Computed values

When dissociative electron attachment to gas-phase AsH$_{2}$(NiPr$_{2}$) producing AsH$_{2}$⁻ and NiPr$_{2}$ is calculated with ωB97M-V//ωB97X-D3(BJ) (remark: not checked against measurements), the thermochemical threshold energy at 0 K is 0.97 eV.
When the gas-phase dissociative ionization e⁻ + As(NEt2)2(OH) → As(NEt2)(OH) + NEt2⁺ (rearranged) + 2 e⁻ is calculated with B2GP-PLYP-D3(BJ)//ωB97X-D3(BJ) (remark: not checked against measurements), the thermochemical threshold energy at 0 K is 7.59 eV.
When NCO⁻ formation from gaseous V(NCO)$_{4}$ by electron-induced ion-pair dissociation, leaving V(NCO)$_{3}$⁺ is calculated with PBE0-D3(BJ)//ωB97X-D3(BJ) (remark: not checked against measurements), the thermochemical threshold energy at 0 K is 8.40 eV.
We ran PBE0-D3(BJ)//ωB97X-D3(BJ) on the gas-phase dissociative electron attachment e⁻ + FeCpEt(CO)2 → FeCp(CO)2 + C2H5⁻ (remark: not checked against measurements) and found that its thermochemical threshold energy at 0 K is 1.91 eV.
We ran ωB97M-V//ωB97X-D3(BJ) on the gas-phase dissociative ionization e⁻ + HfF2(NMe2)2 → HfF2(NMe2) + NMe2⁺ (rearranged) + 2 e⁻ (remark: not checked against measurements) and found that its thermochemical threshold energy at 0 K is 9.80 eV.
When the gas-phase dissociative electron attachment e⁻ + Ti(SiH3)(NMe2)3 → Ti(SiH3)(NMe2)2 + NMe2⁻ is calculated with B2GP-PLYP-D3(BJ)//ωB97X-D3(BJ) (remark: not checked against measurements), the thermochemical threshold energy at 0 K is 3.42 eV.
We ran ωB97M-V//ωB97X-D3(BJ) on the gas-phase ion-pair formation e⁻ + YCp2H → YCp2⁺ + H⁻ + e⁻ (remark: not checked against measurements) and found that its thermochemical threshold energy at 0 K is 7.19 eV.
We ran r2SCAN-D4//ωB97X-D3(BJ) on the gas-phase ion-pair formation e⁻ + Sn(hmds)(OH) → Sn(hmds)⁺ + OH⁻ + e⁻ (hmds: bis(trimethylsilyl)amido) (remark: not checked against measurements) and found that its thermochemical threshold energy at 0 K is 8.07 eV.
When the gas-phase dissociative ionization e⁻ + GaF3(NCMe) → GaF2(NCMe)⁺ + F + 2 e⁻ (NCMe: acetonitrile) is calculated with CCSD(T)//ωB97X-D3(BJ) (remark: not checked against measurements), the thermochemical threshold energy at 0 K is 12.49 eV.
When the gas-phase ion-pair formation e⁻ + GaCl2(iPr-amd) → GaCl2⁻ + iPr-amd⁺ (rearranged) + e⁻ (iPr-amd: N,N'-diisopropylacetamidinato) is calculated with ωB97M-V//ωB97X-D3(BJ) (remark: not checked against measurements), the thermochemical threshold energy at 0 K is 6.67 eV.
We ran r2SCAN-D4//ωB97X-D3(BJ) on the gas-phase ion-pair formation e⁻ + W(CO)5(PMe3) → W(CO)4(PMe3)⁻ + CO⁺ + e⁻ (remark: not checked against measurements) and found that its thermochemical threshold energy at 0 K is 14.21 eV.
When the gas-phase dissociative electron attachment e⁻ + Ge(hmds)2 → Ge(hmds) + hmds⁻ (hmds: bis(trimethylsilyl)amido) is calculated with B2GP-PLYP-D3(BJ)//ωB97X-D3(BJ) (remark: not checked against measurements), the thermochemical threshold energy at 0 K is 1.09 eV.
When the gas-phase dissociative ionization e⁻ + InCp3 → InCp2⁺ (rearranged) + Cp + 2 e⁻ is calculated with PBE0-D3(BJ)//ωB97X-D3(BJ) (remark: not checked against measurements), the thermochemical threshold energy at 0 K is 8.24 eV.
When the electron-induced ion-pair dissociation of gaseous Mo(CO)3(PH3) into PH3⁺ and Mo(CO)3⁻ is calculated with CCSD(T)//ωB97X-D3(BJ) (remark: not checked against measurements), the thermochemical threshold energy at 0 K is 9.74 eV.
We ran r2SCAN-D4//ωB97X-D3(BJ) on the gas-phase dissociative electron attachment e⁻ + ScCl2(OSiMe3) → ScCl(OSiMe3)⁻ + Cl (remark: not checked against measurements) and found that its thermochemical threshold energy at 0 K is 4.21 eV.
When the gas-phase dissociative ionization e⁻ + SbCl2(NHtBu) → SbCl2 + NHtBu⁺ (rearranged) + 2 e⁻ is calculated with CCSD(T)//ωB97X-D3(BJ) (remark: not checked against measurements), the thermochemical threshold energy at 0 K is 7.80 eV.
We ran CCSD(T)//ωB97X-D3(BJ) on the gas-phase dissociative electron attachment e⁻ + TaCl3(OEt) → TaCl3 + OEt⁻ (remark: not checked against measurements; a ground state's spin is unsure) and found that its thermochemical threshold energy at 0 K is 2.90 eV.
We ran CCSD(T)//ωB97X-D3(BJ) on the gas-phase ion-pair formation e⁻ + Ru(MeCp)H → Ru(MeCp)⁺ + H⁻ + e⁻ (remark: not checked against measurements; some of this molecule's thresholds have a large triples correction) and found that its thermochemical threshold energy at 0 K is 8.10 eV.
We ran PBE0-D3(BJ)//ωB97X-D3(BJ) on the gas-phase ion-pair formation e⁻ + Mg(EtCp)(OH) → Mg(EtCp)⁺ + OH⁻ + e⁻ (remark: not checked against measurements) and found that its thermochemical threshold energy at 0 K is 9.31 eV.
When the gas-phase dissociative ionization e⁻ + WCl5(NHtBu) → WCl4(NHtBu)⁺ + Cl + 2 e⁻ is calculated with B2GP-PLYP-D3(BJ)//ωB97X-D3(BJ) (remark: not checked against measurements), the thermochemical threshold energy at 0 K is 9.89 eV.
We ran CCSD(T)//ωB97X-D3(BJ) on the gas-phase ion-pair formation e⁻ + InMe(OSiMe3) → InMe⁺ + OSiMe3⁻ + e⁻ (remark: not checked against measurements) and found that its thermochemical threshold energy at 0 K is 7.11 eV.
When the gas-phase ion-pair formation e⁻ + MgCp(SiMe3) → MgCp⁻ + SiMe3⁺ + e⁻ is calculated with PBE0-D3(BJ)//ωB97X-D3(BJ) (remark: not checked against measurements), the thermochemical threshold energy at 0 K is 7.69 eV.
We ran ωB97M-V//ωB97X-D3(BJ) on the gas-phase dissociative ionization e⁻ + Sn(Me-amd)2 → Sn(Me-amd)⁺ + Me-amd + 2 e⁻ (Me-amd: N,N'-dimethylacetamidinato) (remark: not checked against measurements) and found that its thermochemical threshold energy at 0 K is 8.73 eV.
We ran B2GP-PLYP-D3(BJ)//ωB97X-D3(BJ) on the gas-phase dissociative electron attachment e⁻ + MnCp(CO)2(OH2) → Mn(CO)2(OH2) + Cp⁻ (remark: not checked against measurements; the double hybrid and the other functionals disagree) and found that its thermochemical threshold energy at 0 K is 3.43 eV.
We ran PBE0-D3(BJ)//ωB97X-D3(BJ) on the gas-phase dissociative ionization e⁻ + SeMePh → SePh⁺ + CH3 + 2 e⁻ (remark: not checked against measurements) and found that its thermochemical threshold energy at 0 K is 10.62 eV.
When the gas-phase dissociative ionization e⁻ + Zr(OMe)4(NHMe2) → Zr(OMe)4⁺ + HNMe2 + 2 e⁻ is calculated with PBE0-D3(BJ)//ωB97X-D3(BJ) (remark: not checked against measurements), the thermochemical threshold energy at 0 K is 9.47 eV.
When the gas-phase dissociative ionization e⁻ + TaO(OH)(OtBu)2 → TaO(OtBu)2⁺ + OH + 2 e⁻ is calculated with B2GP-PLYP-D3(BJ)//ωB97X-D3(BJ) (remark: not checked against measurements), the thermochemical threshold energy at 0 K is 12.30 eV.
We ran PBE0-D3(BJ)//ωB97X-D3(BJ) on the gas-phase dissociative ionization e⁻ + SeCl(NHtBu) → Se(NHtBu) + Cl⁺ + 2 e⁻ (remark: not checked against measurements) and found that its thermochemical threshold energy at 0 K is 15.56 eV.
When the gas-phase dissociative electron attachment e⁻ + Sn(OEt)4 → Sn(OEt)3⁻ + OEt is calculated with B2GP-PLYP-D3(BJ)//ωB97X-D3(BJ) (remark: not checked against measurements; a structure keeps a stray imaginary mode), the thermochemical threshold energy at 0 K is 0.08 eV.
When the gas-phase dissociative ionization e⁻ + MnCp(CO)2(PH3) → Mn(CO)2(PH3) + Cp⁺ + 2 e⁻ is calculated with PBE0-D3(BJ)//ωB97X-D3(BJ) (remark: not checked against measurements; the double hybrid and the other functionals disagree), the thermochemical threshold energy at 0 K is 12.52 eV.
We ran r2SCAN-D4//ωB97X-D3(BJ) on the gas-phase dissociative electron attachment e⁻ + TePh2 → TePh + Ph⁻ (remark: not checked against measurements) and found that its thermochemical threshold energy at 0 K is 1.61 eV.
We ran ωB97M-V//ωB97X-D3(BJ) on the gas-phase dissociative electron attachment e⁻ + AlMe2(iPr-amd) → AlMe(iPr-amd) + CH3⁻ (iPr-amd: N,N'-diisopropylacetamidinato) (remark: not checked against measurements) and found that its thermochemical threshold energy at 0 K is 3.76 eV.